Relaxed structures from a DFT study of B on C's site near the interface of SiO2 on the polar faces of 4H-SiC

They can include metastable forms and reference structures, such as a clean host or a free molecule. Learned potentials proposed many of the starting structures, and made any amorphous part.

A periodic cell (C91H8O63Si120), relaxed in r2SCAN:
282
Lattice="11.0972 0 0 -0.4268 11.089 0 -0.8096 0.6209 25.9901" pbc="T T T"
C 4.059 4.639 0.495
C 4.927 1.639 0.646
C 3.169 7.629 0.62
C 7.957 1.044 0.731
C 0.971 5.304 0.722
C 6.156 6.868 0.695
C 8.273 9.032 0.695
C 10.848 0.114 0.759
C 1.883 2.386 0.753
C 10.01 3.055 0.78
C 7.031 3.894 0.77
C 9.183 6.071 0.804
C 0.181 8.293 0.795
C 5.301 9.821 0.776
C 2.315 10.563 0.75
Si 3.622 2.904 1.228
Si 2.752 5.858 1.163
Si 6.593 2.179 1.341
Si 5.736 5.135 1.286
Si 7.853 7.325 1.344
Si 4.875 8.09 1.325
Si 1.894 8.822 1.335
Si 7.031 10.325 1.264
Si 1.457 0.665 1.372
Si 0.602 3.583 1.378
Si 8.735 4.322 1.383
Si -0.227 6.589 1.427
Si 9.98 9.503 1.371
Si 4.03 11.047 1.356
Si 9.63 1.368 1.489
C 2.748 5.85 3.118
C 6.592 2.158 3.229
C 3.617 2.906 3.156
C 5.727 5.118 3.188
C 7.875 7.325 3.227
C 4.876 8.078 3.21
C 1.903 8.812 3.225
C 7.032 10.318 3.185
C 4.032 11.042 3.235
C 1.466 0.675 3.253
C 9.6 1.395 3.324
C 0.616 3.616 3.256
C 8.733 4.364 3.256
C -0.224 6.579 3.282
C 9.998 9.527 3.253
Si 3.182 1.186 3.849
Si 5.307 3.395 3.835
Si 2.337 4.134 3.814
Si 7.436 5.602 3.85
Si 4.446 6.347 3.817
Si 1.494 7.079 3.845
Si 6.59 8.577 3.83
Si 6.169 0.436 3.853
Si 0.208 1.903 3.914
Si 8.297 2.641 3.883
Si 10.443 4.852 3.887
Si 9.58 7.811 3.885
Si 3.604 9.313 3.858
Si 0.616 10.033 3.874
Si 8.725 10.758 3.892
C 6.169 0.427 5.746
C 5.311 3.391 5.736
C 2.339 4.138 5.727
C 7.44 5.607 5.744
C 4.451 6.351 5.722
C 1.49 7.083 5.742
C 6.588 8.575 5.73
C 3.182 1.184 5.753
C 0.199 1.909 5.788
C 8.297 2.643 5.763
C 10.44 4.861 5.767
C 9.582 7.819 5.769
C 3.605 9.312 5.754
C 0.619 10.04 5.771
C 8.725 10.766 5.773
Si 1.478 0.682 6.398
Si 9.579 1.407 6.383
Si 6.586 2.15 6.367
Si 3.608 2.906 6.377
Si 0.637 3.641 6.379
Si 8.725 4.373 6.372
Si 5.728 5.121 6.359
Si 2.759 5.856 6.379
Si -0.219 6.59 6.373
Si 7.862 7.34 6.365
Si 4.882 8.074 6.364
Si 1.904 8.808 6.385
Si 10.008 9.543 6.401
Si 7.016 10.288 6.386
Si 4.035 11.036 6.384
C 6.584 2.143 8.245
C 5.726 5.123 8.245
C 7.86 7.351 8.246
C 1.475 0.689 8.287
C 9.577 1.408 8.257
C 3.607 2.907 8.274
C 0.641 3.645 8.259
C 8.727 4.374 8.252
C 2.756 5.859 8.28
C -0.217 6.599 8.251
C 4.885 8.071 8.258
C 1.903 8.81 8.275
C 10.009 9.552 8.29
C 7.018 10.295 8.275
C 4.033 11.034 8.284
Si 6.991 3.868 8.843
Si 9.158 6.131 8.836
Si 7.872 0.933 8.906
Si 4.884 1.681 8.915
Si 1.907 2.419 8.924
Si 10.036 3.125 8.854
Si 4.031 4.627 8.917
Si 1.049 5.363 8.914
Si 6.162 6.843 8.895
Si 3.186 7.584 8.918
Si 0.196 8.318 8.911
Si 8.293 9.067 8.918
Si 5.319 9.788 8.902
Si 2.319 10.537 8.906
Si -0.664 11.285 8.916
C 10.045 3.117 10.717
C 6.983 3.85 10.7
C 9.153 6.14 10.687
C 7.879 0.94 10.812
C 4.881 1.693 10.829
C 1.904 2.433 10.835
C 4.034 4.634 10.826
C 1.045 5.363 10.825
C 6.164 6.837 10.797
C 3.19 7.59 10.828
C 0.192 8.317 10.805
C 8.29 9.076 10.827
C 5.328 9.779 10.794
C 2.305 10.541 10.794
C -0.665 11.299 10.813
Si 8.725 4.372 11.117
Si 1.475 0.707 11.434
Si 5.773 5.093 11.4
Si -0.265 6.582 11.407
Si 7.874 7.325 11.407
Si 1.898 8.818 11.442
Si 10.016 9.57 11.42
Si 4.03 11.019 11.355
Si 9.581 1.447 11.456
Si 6.606 2.153 11.46
Si 3.595 2.93 11.501
Si 0.596 3.643 11.465
Si 2.756 5.867 11.46
Si 4.9 8.066 11.477
Si 7.01 10.324 11.464
C 8.72 4.356 12.843
C 1.457 0.729 13.303
C 5.832 5.027 13.283
C -0.306 6.55 13.307
C 7.888 7.321 13.303
C 1.864 8.803 13.327
C 10.025 9.592 13.292
C 9.571 1.482 13.426
C 6.643 2.057 13.436
C 0.548 3.653 13.424
C 2.765 5.899 13.363
C 4.936 7.986 13.429
C 6.987 10.433 13.383
C 3.556 3.032 13.464
Si 4.249 11.057 13.616
Si 7.628 5.46 13.822
Si 8.351 2.89 13.907
Si 10.178 4.814 13.868
Si 4.561 6.242 13.93
Si 1.388 7.082 13.919
Si 9.591 7.845 13.863
Si 0.637 10.087 13.925
C 6.434 0.534 13.976
Si 0.176 1.906 14.014
Si 5.358 3.358 13.99
Si 2.221 4.258 14.043
Si 6.643 8.591 14.001
Si 8.738 10.819 13.96
Si 3.042 1.373 14.104
Si 3.535 9.008 14.18
C 8.717 4.428 15.169
O 6.472 0.518 15.414
H 1.236 7.11 15.371
O 9.546 7.959 15.496
O 5.526 3.587 15.618
O 4.75 6.11 15.565
O 7.002 8.598 15.627
O 0.737 10.268 15.568
O 8.781 10.538 15.59
O 2.775 1.348 15.731
O 0.265 1.646 15.682
O 1.965 4.486 15.665
O 3.234 8.682 15.749
Si 8.51 9.032 16.154
Si 1.434 0.622 16.295
H 8.702 4.468 16.255
Si 5.17 4.875 16.536
Si 6.292 0.737 17
H 10.342 1.72 17.112
Si 2.364 5.037 17.139
Si 3.004 8.119 17.247
O 2.345 6.644 17.26
O 7.481 1.76 17.36
O 3.864 4.502 17.416
O 4.926 1.441 17.581
O 6.263 5.29 17.647
O 8.801 8.976 17.719
O 5.99 10.35 17.704
O 4.484 8.085 17.88
O 1.176 11.493 17.88
O 10.033 1.518 18.009
O 2.03 9.059 18.131
O 1.47 4.412 18.329
Si 8.62 2.144 18.425
O 8.74 3.77 18.504
Si 5.569 9.043 18.586
O 8.979 6.484 18.715
Si 8.408 7.99 18.937
Si 4.616 2.163 19.017
O 6.795 8.062 18.974
Si 1.457 10.313 18.982
Si 5.914 4.995 19.243
O 3.057 2.536 19.269
O 5.554 3.425 19.32
Si 8.738 5.064 19.479
Si 1.915 3.598 19.671
O 0.052 10.029 19.71
O 8.168 1.462 19.819
H 4.848 5.847 19.76
O 4.916 9.544 19.964
O 5.059 1.1 20.14
O 7.258 5.203 20.128
O 2.534 10.657 20.165
O 0.578 2.892 20.261
O 9.023 8.593 20.293
O 9.859 4.827 20.614
Si 4.1 10.756 20.623
O 2.446 4.61 20.86
Si 10.069 9.687 20.857
Si 8.671 1.172 21.318
Si -0.48 3.566 21.306
O 9.233 10.975 21.364
O 1.068 6.687 21.735
O 9.537 2.473 21.763
O -0.243 9.007 22.099
O 7.349 0.965 22.244
Si 1.673 5.235 22.153
O 4.524 10.712 22.185
O 0.434 4.212 22.501
Si 0.208 7.614 22.752
Si 5.617 11.532 23.071
O 9.98 6.768 23.189
O 2.556 5.513 23.482
O 5.212 1.561 23.852
O 1.158 7.896 24.04
O 8.828 4.46 24.097
O 4.114 3.701 24.224
O 9.772 2.038 24.324
O 5.088 5.992 24.309
O 3.943 8.189 24.264
O 6.688 8.24 24.278
O 2.38 10.115 24.324
O 8.7 10.386 24.33
O 6.145 10.634 24.293
O -0.005 11.235 24.329
O 2.613 1.588 24.365
Si 9.596 5.87 24.468
Si 3.685 5.18 24.599
Si 4.066 2.208 24.756
Si 5.326 7.516 24.817
Si 2.445 8.561 24.76
Si 7.313 9.672 24.831
Si 1.495 11.32 24.898
Si 9.631 11.629 24.887
Si 8.796 3.124 25.044
O 7.445 2.14 25.321
O -0.088 5.659 25.283
O 8.562 6.77 25.346
H 0.99 3.02 25.648
H 6.254 4.502 25.666
H -0.649 8.867 25.689
H 4.459 10.454 25.674

A periodic cell (BC181H16O126Si240, charge +1), relaxed in HSE06:
564
Lattice="10.6704 11.089 0 -11.524 11.089 0 -0.8096 0.6209 25.9901" pbc="T T T"
C 4.048 4.632 0.511
C 3.63 15.722 0.511
C 3.162 7.627 0.64
C 2.736 18.715 0.633
C 0.963 5.301 0.739
C -4.944 6.865 0.715
C 6.147 6.862 0.711
C -2.824 9.033 0.722
C 8.264 9.035 0.702
C -3.564 12.139 0.749
C 7.532 12.134 0.749
C -6.594 12.723 0.665
C 4.508 12.722 0.662
C 0.541 16.39 0.736
C 1.882 2.383 0.777
C -1.087 3.052 0.804
C -1.915 6.07 0.823
C 0.181 8.294 0.824
C -5.795 9.82 0.797
C 5.302 9.819 0.795
C -8.784 10.563 0.773
C 2.316 10.565 0.778
C -0.675 11.207 0.788
C 10.419 11.206 0.774
C 1.459 13.472 0.78
C -1.513 14.144 0.807
C -4.496 14.982 0.791
C 6.605 14.981 0.793
C -2.342 17.16 0.815
C -0.248 19.381 0.814
Si 2.746 5.854 1.182
Si -7.901 13.988 1.247
Si 3.2 13.988 1.245
Si 2.323 16.942 1.179
Si -6.225 8.088 1.34
Si 4.871 8.088 1.342
Si -4.065 10.33 1.286
Si 7.03 10.328 1.286
Si -5.796 16.218 1.3
Si 5.307 16.22 1.302
Si 0.603 3.581 1.401
Si -2.361 4.322 1.404
Si -3.246 7.324 1.363
Si 1.893 8.823 1.361
Si -1.117 9.504 1.395
Si -7.067 11.045 1.375
Si 4.033 11.046 1.377
Si -10.069 11.753 1.392
Si 1.031 11.754 1.401
Si -4.931 13.268 1.365
Si 6.169 13.267 1.365
Si 0.178 14.671 1.401
Si -2.791 15.413 1.402
Si -0.656 17.676 1.446
Si -3.677 18.413 1.352
Si 1.465 19.91 1.352
Si -1.549 20.592 1.38
Si -0.228 6.589 1.452
Si -1.893 12.458 1.516
Si 9.203 12.455 1.512
C 2.751 5.849 3.136
C 2.326 16.935 3.132
C -3.22 7.325 3.245
C -6.219 8.076 3.224
C 4.877 8.078 3.228
C 1.908 8.812 3.249
C -4.061 10.318 3.203
C 7.034 10.317 3.203
C -4.929 13.246 3.25
C -7.903 13.992 3.173
C 3.196 13.991 3.175
C -5.798 16.205 3.203
C 5.302 16.205 3.204
C -3.649 18.413 3.237
C 1.479 19.898 3.239
C 0.62 3.614 3.277
C -2.359 4.362 3.275
C -0.218 6.578 3.305
C -1.094 9.527 3.276
C -7.062 11.04 3.252
C 4.037 11.041 3.257
C -10.055 11.761 3.27
C 1.045 11.762 3.28
C 9.177 12.481 3.345
C 6.169 13.245 3.251
C 0.194 14.702 3.278
C -2.788 15.452 3.274
C -0.647 17.664 3.299
C -1.526 20.614 3.263
C -1.919 12.482 3.35
Si 2.344 4.132 3.829
Si 4.449 6.347 3.831
Si -4.504 8.578 3.841
Si 6.592 8.576 3.841
Si -6.213 14.482 3.85
Si 1.917 15.219 3.829
Si 4.023 17.435 3.828
Si 0.213 1.901 3.927
Si -0.649 4.851 3.901
Si -3.658 5.601 3.861
Si 1.501 7.079 3.863
Si -1.513 7.811 3.899
Si -7.49 9.311 3.869
Si 3.609 9.313 3.878
Si 0.622 10.032 3.896
Si -2.369 10.756 3.911
Si 8.727 10.755 3.904
Si -5.351 11.523 3.868
Si 5.746 11.523 3.871
Si -8.338 12.273 3.862
Si 2.762 12.273 3.87
Si -0.213 12.989 3.936
Si -3.224 13.728 3.9
Si 7.874 13.728 3.897
Si 4.885 14.482 3.85
Si -1.078 15.938 3.9
Si -4.087 16.689 3.858
Si 1.072 18.165 3.855
Si -1.943 18.898 3.891
Si 0.192 21.119 3.882
C 2.351 4.136 5.74
C 4.46 6.353 5.737
C -4.502 8.573 5.739
C 6.594 8.573 5.743
C 1.923 15.221 5.741
C 4.032 17.439 5.732
C 0.208 1.906 5.799
C -0.647 4.86 5.779
C -3.65 5.605 5.752
C 1.502 7.085 5.761
C -1.506 7.817 5.781
C -7.485 9.311 5.763
C 3.615 9.314 5.776
C 0.63 10.038 5.793
C -2.366 10.761 5.791
C 8.729 10.762 5.784
C -5.348 11.513 5.76
C 5.748 11.514 5.766
C -8.334 12.27 5.763
C 2.765 12.269 5.776
C -0.217 12.991 5.811
C -3.22 13.728 5.78
C 7.877 13.73 5.777
C -6.205 14.478 5.75
C 4.891 14.478 5.751
C -1.076 15.944 5.779
C -4.077 16.693 5.752
C 1.072 18.169 5.75
C -1.936 18.903 5.774
C 0.198 21.125 5.777
Si 0.649 3.638 6.381
Si -2.362 4.371 6.374
Si -5.362 5.121 6.362
Si 2.771 5.854 6.389
Si -0.207 6.59 6.377
Si -3.227 7.338 6.365
Si -6.207 8.075 6.37
Si 4.892 8.075 6.379
Si -9.184 8.805 6.387
Si 1.918 8.809 6.406
Si -1.079 9.54 6.41
Si -4.076 10.284 6.399
Si 7.022 10.285 6.397
Si -7.054 11.033 6.389
Si 4.045 11.035 6.405
Si -10.035 11.765 6.401
Si 1.066 11.764 6.42
Si -1.938 12.491 6.394
Si 9.16 12.493 6.383
Si -4.932 13.234 6.379
Si 6.166 13.237 6.378
Si -7.904 13.99 6.388
Si 3.193 13.991 6.393
Si 0.221 14.724 6.387
Si -2.791 15.458 6.377
Si -5.788 16.208 6.365
Si 2.342 16.941 6.384
Si -0.637 17.674 6.371
Si -3.655 18.424 6.366
Si -1.508 20.627 6.399
C -5.36 5.124 8.247
C -3.224 7.347 8.241
C -5.788 16.211 8.25
C -0.631 17.681 8.248
C -3.655 18.434 8.245
C -1.507 1.403 8.254
C 0.658 3.641 8.258
C -2.354 4.371 8.252
C 2.772 5.855 8.29
C -0.197 6.599 8.255
C -6.201 8.074 8.265
C 4.898 8.075 8.28
C -9.182 8.808 8.277
C 1.925 8.815 8.306
C -1.071 9.549 8.297
C -4.072 10.288 8.29
C 7.027 10.292 8.291
C -7.052 11.03 8.285
C 4.052 11.035 8.315
C -10.034 11.77 8.29
C 1.071 11.769 8.318
C -1.935 12.488 8.268
C -4.933 13.224 8.261
C 6.168 13.23 8.261
C -7.899 13.985 8.287
C 3.197 13.989 8.296
C 0.229 14.726 8.267
C -2.784 15.457 8.256
C 2.341 16.942 8.282
C -1.504 20.634 8.284
Si -1.043 3.118 8.841
Si -1.921 6.131 8.822
Si -4.523 14.954 8.837
Si 6.579 14.961 8.834
Si -2.353 17.216 8.826
Si 1.066 5.359 8.911
Si -4.921 6.844 8.887
Si -7.899 7.579 8.91
Si 3.202 7.577 8.933
Si 0.214 8.317 8.917
Si -2.786 9.059 8.909
Si -5.777 9.794 8.919
Si 5.33 9.79 8.929
Si -8.754 10.533 8.909
Si 2.352 10.538 8.948
Si -11.747 11.277 8.901
Si -0.649 11.279 8.924
Si -3.641 12.015 8.915
Si 7.464 12.021 8.905
Si -6.631 12.749 8.937
Si 4.474 12.766 8.942
Si -9.602 13.5 8.919
Si 1.495 13.504 8.938
Si -1.475 14.206 8.853
Si -7.479 15.706 8.921
Si 3.618 15.714 8.919
Si 0.634 16.446 8.911
Si -5.35 17.928 8.898
Si -0.218 19.4 8.897
Si -3.216 20.147 8.906
C -1.027 3.108 10.701
C -1.917 6.138 10.668
C -1.465 14.195 10.714
C -4.531 14.941 10.688
C 6.578 14.952 10.687
C -2.355 17.226 10.674
C 1.066 5.355 10.819
C -4.915 6.841 10.784
C -7.893 7.585 10.812
C 3.209 7.577 10.846
C 0.22 8.316 10.811
C -2.78 9.059 10.805
C -5.774 9.792 10.822
C 5.348 9.785 10.847
C -8.756 10.536 10.796
C -11.747 11.286 10.792
C -0.643 11.292 10.82
C -3.637 12.017 10.821
C 7.478 12.031 10.813
C -9.602 13.509 10.824
C 1.497 13.519 10.849
C -7.474 15.704 10.828
C 3.624 15.721 10.826
C 0.631 16.443 10.82
C -5.349 17.926 10.799
C -0.221 19.396 10.787
C -3.216 20.153 10.807
C 2.364 10.546 10.875
C -6.632 12.745 10.864
C 4.485 12.783 10.883
Si -2.343 4.372 11.079
Si -2.786 15.458 11.092
Si -1.482 1.442 11.438
Si 0.62 3.632 11.445
Si -5.308 5.104 11.384
Si -0.243 6.575 11.392
Si -3.199 7.313 11.384
Si -9.188 8.816 11.408
Si -1.062 9.561 11.412
Si -4.065 10.287 11.439
Si 7.053 10.317 11.441
Si 4.107 11.041 11.448
Si -10.034 11.776 11.399
Si 1.064 11.798 11.449
Si -4.91 13.255 11.448
Si 6.224 13.269 11.447
Si -5.741 16.181 11.395
Si 2.342 16.958 11.443
Si -0.677 17.664 11.392
Si -3.634 18.405 11.389
Si -1.493 20.645 11.385
Si 2.776 5.844 11.461
Si -6.184 8.071 11.455
Si 4.911 8.055 11.494
Si 1.923 8.803 11.463
Si -7.062 11.005 11.474
Si -1.937 12.525 11.45
Si -7.91 13.993 11.495
Si 3.181 14.028 11.514
Si 0.178 14.726 11.463
C -2.336 4.354 12.803
C -2.788 15.451 12.816
C -5.253 5.07 13.265
C -0.287 6.534 13.288
C -3.18 7.278 13.278
C -9.211 8.822 13.28
C 1.872 8.768 13.347
C -1.053 9.579 13.287
C -4.067 10.276 13.328
C 7.009 10.401 13.349
C -10.031 11.778 13.256
C 1.027 11.819 13.315
C -5.691 16.142 13.277
C 2.35 17.002 13.342
C -0.709 17.638 13.291
C -3.625 18.398 13.284
C -1.494 20.66 13.254
C -1.478 1.471 13.419
C 0.577 3.634 13.392
C 2.79 5.844 13.368
C 4.94 7.984 13.449
C -6.166 8.057 13.392
C -7.064 10.981 13.396
C -1.978 12.552 13.411
C 6.262 13.218 13.401
C -4.899 13.257 13.382
C 0.124 14.732 13.421
C -7.931 14.003 13.454
C 3.145 14.135 13.476
Si -0.882 4.803 13.832
Si -3.436 5.449 13.783
Si -1.489 7.827 13.846
Si -1.337 15.904 13.847
Si -3.887 16.544 13.799
Si -1.92 18.918 13.835
Si -2.679 2.91 13.867
Si 4.571 6.229 13.942
Si -6.537 6.303 13.898
Si 1.399 7.025 13.916
Si -10.462 10.065 13.877
Si 0.646 10.075 13.927
Si -2.368 10.778 13.939
Si 8.784 10.802 13.924
Si 4.152 11.023 13.935
B 6.3 11.718 13.922
Si -3.182 13.989 13.867
Si 0.992 18.202 13.886
Si 0.256 1.887 13.983
Si 2.257 4.173 14.033
Si -4.425 8.525 13.953
Si 6.663 8.567 13.98
Si -7.53 9.221 14.023
Si -5.344 11.509 13.969
Si -8.348 12.233 13.959
Si -0.284 12.985 14.009
Si -6.167 14.479 13.964
Si 4.953 14.499 13.977
Si 1.79 15.375 14.035
Si 3.509 8.913 14.244
Si 2.552 12.524 14.156
C -2.344 4.421 15.124
C -2.809 15.512 15.134
O 5.488 11.51 15.169
H 0.833 18.278 15.332
H 1.234 7.033 15.366
O -6.319 6.165 15.523
O -1.545 7.942 15.475
O -10.426 10.225 15.521
O 8.752 10.528 15.549
O -1.962 19.046 15.465
O 0.439 1.666 15.643
O 4.741 6.081 15.577
O -4.102 8.545 15.583
O 7.016 8.587 15.598
O -7.764 8.949 15.638
O 0.759 10.272 15.562
O -2.361 10.498 15.57
O -5.459 11.496 15.585
O -8.564 12.116 15.588
O -6.016 14.668 15.597
O 5.116 14.721 15.604
O 1.503 15.644 15.641
O 1.979 4.401 15.65
O -0.248 12.696 15.672
O 3.209 8.545 15.794
O 2.24 12.544 15.769
Si -2.612 8.984 16.13
Si -3.002 20.104 16.119
H -2.356 4.457 16.207
Si -9.988 11.638 16.22
H -2.827 15.547 16.219
Si 0.942 11.718 16.304
Si -6.385 15.925 16.545
Si 4.738 16.023 16.502
Si 5.649 11.729 16.919
H -0.74 1.729 17.017
Si 2.328 4.941 17.139
Si -8.022 8.26 17.099
O 6.956 12.633 17.138
H -1.275 12.804 17.069
Si 1.94 16.257 17.081
O 1.995 17.866 17.08
Si -5.319 11.796 17.152
O 2.253 6.545 17.282
Si 2.908 8.015 17.291
O -4.101 12.835 17.331
O -7.686 15.539 17.422
O 3.417 15.665 17.353
O 5.765 10.233 17.506
O 4.369 12.488 17.539
O -4.865 5.333 17.635
O -2.359 8.895 17.697
O -6.653 12.506 17.75
O -5.316 16.322 17.679
O -2.741 20.047 17.683
O -1.17 1.466 17.841
O -6.568 8.164 17.778
O -9.887 11.5 17.822
O -5.041 10.371 17.883
O 1.13 11.449 17.876
O 4.356 7.992 17.994
O -9.008 9.12 18.047
O -1.554 12.635 17.979
O 1.912 8.983 18.107
O 1.435 4.295 18.313
Si 8.069 13.121 18.257
O 1.055 15.712 18.316
O -2.541 3.66 18.37
Si -2.971 13.235 18.411
O -2.874 14.858 18.51
O -2.215 6.384 18.628
Si -5.531 9.026 18.649
Si 5.481 8.991 18.551
O -2.608 17.55 18.7
Si -2.727 7.901 18.916
Si -9.624 10.321 18.939
Si -3.153 19.065 18.898
O -4.768 19.167 18.901
O -4.334 8.019 19.045
Si 1.39 10.254 18.964
Si 4.07 13.264 18.964
Si -5.24 4.966 19.208
Si -6.947 13.232 19.172
O 2.533 13.701 19.158
O 5.071 14.482 19.188
Si -5.683 16.075 19.278
Si -2.449 4.952 19.368
O -8.506 13.576 19.371
O -6.033 14.512 19.442
Si -2.866 16.147 19.49
Si 1.441 14.799 19.612
O -0.368 21.085 19.64
Si 1.855 3.539 19.694
O -0.003 10.006 19.709
O 7.665 12.437 19.667
O -3.405 12.549 19.805
H -6.753 16.942 19.762
H 4.367 16.884 19.765
O 4.955 9.628 19.918
O -6.259 9.476 20.004
O -3.891 5.103 20.091
O 2.497 10.57 20.121
O 4.476 12.225 20.113
O 0.096 14.084 20.15
O -4.337 16.323 20.142
O -8.587 10.641 20.164
O -2.52 19.666 20.24
O 0.532 2.801 20.259
O -2.041 8.46 20.254
O -6.496 12.163 20.281
O -1.285 4.714 20.449
Si 4.043 10.76 20.596
O -1.774 15.892 20.643
Si -7.035 10.704 20.683
Si -1.078 9.613 20.841
Si -1.458 20.751 20.788
O 2.355 4.58 20.86
O 2.01 15.711 20.854
Si -0.559 3.501 21.244
Si 8.172 12.198 21.191
O -1.971 10.876 21.304
O 9.207 10.952 21.255
Si -2.886 12.215 21.291
Si -0.945 14.645 21.272
O -1.676 2.427 21.661
O -1.946 13.471 21.72
O 1.032 6.659 21.765
O 0.628 17.755 21.752
O -0.69 20.07 22.041
O -0.281 8.977 22.098
O 6.856 11.987 22.123
Si 1.59 5.186 22.164
O -6.581 10.633 22.236
O 4.462 10.716 22.153
O -4.2 12.03 22.233
Si 1.229 16.302 22.159
O 0.316 4.185 22.445
O -0.012 15.27 22.46
Si -0.228 18.704 22.749
Si 0.188 7.602 22.775
Si 5.585 11.51 23.027
Si -5.492 11.506 23.081
O -1.131 6.759 23.227
O -1.543 17.862 23.219
O 2.48 5.407 23.502
O 2.109 16.547 23.495
O -6.333 12.628 23.846
O 4.783 12.637 23.833
O 1.156 7.896 24.044
O 0.731 19.008 24.023
O -2.29 4.459 24.137
O -2.696 15.551 24.132
O 6.143 10.622 24.241
O -1.35 2.037 24.323
O -6.031 6.003 24.322
O -7.162 8.198 24.288
O -4.42 8.248 24.308
O 3.929 8.211 24.286
O 2.356 10.119 24.349
O -4.937 10.649 24.319
O -1.777 13.125 24.345
O -7.378 14.785 24.254
O 3.722 14.786 24.251
O -6.497 17.095 24.307
O -4.855 19.322 24.307
O -2.832 21.478 24.35
O -8.727 10.125 24.35
O -2.39 10.383 24.368
O -11.109 11.249 24.351
O -0.008 11.263 24.358
O -8.916 12.686 24.394
O 2.198 12.679 24.391
Si -1.518 5.865 24.505
Si -1.93 16.962 24.495
Si -7.874 16.247 24.606
Si 3.253 16.256 24.611
Si -5.784 7.521 24.838
Si 5.299 7.516 24.834
Si -8.661 8.569 24.771
Si 2.43 8.568 24.779
Si 7.297 9.674 24.834
Si -7.454 13.289 24.772
Si 3.657 13.288 24.766
Si -3.783 9.675 24.859
Si -9.609 11.329 24.922
Si 1.491 11.332 24.926
Si -1.472 11.636 24.916
Si 9.62 11.635 24.9
Si -2.308 3.117 25.071
Si -2.735 14.214 25.076
O -0.107 5.659 25.32
O -0.522 16.754 25.315
O -2.542 6.768 25.383
O -4.086 13.238 25.365
O 7.018 13.221 25.362
O -2.961 17.857 25.374
H 0.991 3.015 25.673
H -0.648 8.872 25.719
H -6.633 10.454 25.695
H 4.464 10.453 25.692
H 0.565 14.099 25.676
H -5.278 15.588 25.686
H 5.827 15.588 25.689
H -1.075 19.954 25.71
